Calculated properties

Hf3NbRu2Zn2 (space group I4mm)
functional: DFT-PBEsol
E_f: -0.35 eV per atom

TlTaF6 (space group R-3m)
functional: DFT-PBEsol
volume: 17.1 Å3/atom